| formula | space group | case | method | remark | result |
|---|---|---|---|---|---|
| loss of one I from SiIOC(CH3)(CHC(CH3)(O))* to form SiOC(CH3)(CHC(CH3)(O))* and I* on mixed Ni/Si-terminated NiSi(111) | - | - | rev-vdW-DF2 | - | Si-I separation at the saddle point for the dissociating bond 2.91 Å; magnitude of the imaginary frequency at the transition state in the rigid-slab approximation 61 cm^-1; q_ads(TS), net Bader charge -2.54 e; ΔZPE‡ (forward) -0.02 eV |
| clean C54 TiSi2(001) surface | - | F atom (in C4F3; bonded to C; one of 3 alike) of reacted hexafluorobutadiene (split into C4F3 (on Si and Ti) and 3 × F (on Ti)), adsorbed at a surface density of 0.64 × 10¹⁴ per cm² | r2SCAN+rVV10 | the thin slab distorts; the surface is metastable, as it has a lower form; other products may be lower | bond length d(F-C) 1.34 Å; height relative to the topmost heavy atom of the surface before adsorption 2.8 Å |
| pristine (110) facet of W | - | ordered monolayer of the thiol C6H6S (R-SH → RS* + ½ H2, R = phenyl), 4.72 molecules/nm², 2 per cell | optB88-vdW on rev-vdW-DF2 geometries | this kind of calculation missed its lab check; such changes were mostly too negative; noisy by about 0.05 eV | work function shift relative to the uncoated surface -1.97 eV |
| a-InGaZnO (In:Ga:Zn = 5:1:6) with one O atom replaced by N | - | - | r²SCAN | a learned potential made the glass; not checked against measurements, and a related check on crystals missed | site-to-site variation (standard deviation) of the +1/-1 defect level 0.28 eV; standard deviation σ of the site-resolved (+1/-1) charge-state transition levels referenced to the valence-band maximum 0.28 eV |
| the aqueous cleavage of the Zr-O bond of Zr(OH)3-OZr(OH)3 (a cluster model of ZrO2) by HF | - | 3 further explicit waters, etchant at 1 mol/L, a path on which the metal first binds the new group | LC-ωPBE-D3(BJ)/SMD//B3LYP-D4 | this method missed its lab check; includes the metal's uptake of water; the metal may hold too few waters; forms with a further bridge, which can be much lower, were left out | Gibbs free energy of the reactant complex relative to the separated reactants at 25 °C -67.5 kJ/mol; free energy of the Zr–F bond-forming transition state TS1 relative to the isolated reactants at 25 °C -51.3 kJ/mol; G(intermediate) − G(separated reactants) at 25 °C (bond intact, new non-aqua ligand on the metal) -123.4 kJ/mol; Gibbs energy at 25 °C of the second transition state, where the zirconium–oxygen bond breaks, referenced to infinitely separated reactants -69.3 kJ/mol; Gibbs free energy change from the separated reactants to the product complex at 25 °C -90.5 kJ/mol |
| (2×1)-reconstructed Si(100) with OH/H-capped dimers (one of each per dimer), every OH on the same side of the row | - | etch step (*Si)2(*SiH)Si(OH) + HCl(g) → (*Si)(*SiH)SiCl(OH) + *SiH (HCl breaking the Si-Si back bond), in-plane supercell area: 1.18 nm2 | RPBE//r2SCAN+rVV10 | not checked against measurements | energy of adsorption before the reaction step (negative if bound) -0.07 eV; ΔE from the separated reactants to the product 0.16 eV; ΔE_rxn (separated reactants → product, most favourable site found) 0.07 eV |
| gas-phase dissociation Me2S2 → SMe + SMe | - | parent molecule: dimethyl disulfide | CCSD(T)//ωB97X-D3(BJ) | not checked against measurements | D_0 2.69 eV |
| Pca2₁ HfO2 with 18.8% Al on cation sites, compensated by vacancies on 4.69% of O sites | - | σ = 0, Hf26Al6O61 SQS (one configuration), monodomain, direction 1 = longest axis, direction 3 = +P defined from the fluorite structure | LDA | not checked against measurements; the polar phase is strongly distorted; uncertain, as one strain is very soft | d33 -8.5 pm/V; d31 -1.2 pm/V; d32 0.3 pm/V; d15 -5.4 pm/V; d24 10.5 pm/V |
| anatase TiO2 | I41/amd | Al on Ti's site next to interstitial H, charge 0, C1 symmetry, local vibrational mode: the 2nd highest of 2, a bend or wag of H across its bond to O | r²SCAN | - | ¹⁶O → ¹⁸O isotope shift of the harmonic frequency for an O atom 0.98 Å from the defect H atom -2.5 cm^-1 |
| single Cu adatom on a coherently strained Ir bilayer on a substrate of Ru(0001) | - | - | transition-state theory on RPBE with r2SCAN+rVV10's prefactor | not checked against measurements; the added element's arrangement is assumed | Γ_hop per path in the easiest direction at 25 °C 1.3e+10 s⁻¹; Γ_hop per path in the easiest direction at 100 °C 3.6e+10 s⁻¹ |
| AlN | - | O replacing N adjacent to an interstitial H atom (O_N–H_i), charge +1, spin 1/2, about Cs symmetry, nucleus: N with 4 Al at 1.87 to 1.90 Å, 2.33 Å from the atom with the most spin, mean of 2 alike | HSE06 | this charge is never the stable one | ¹⁴N HFC principal value A_ii (lowest in magnitude) 5.11 MHz; nitrogen-14 hyperfine interaction tensor eigenvalue with the middle absolute value 5.18 MHz; principal ¹⁴N hyperfine coupling constant of largest magnitude 15.4 MHz; core-polarization correction to the ¹⁴N Fermi-contact hyperfine coupling -3.13 MHz |
| CH3F adsorbed on Ir(111) | - | - | optB88-vdW//rev-vdW-DF2 | the same calculation in rev-vdW-DF2 missed its lab check | binding energy to the surface (negative if bound) -0.28 eV; energy of formation from CH4(g), HF(g) and H2(g) 0.79 eV |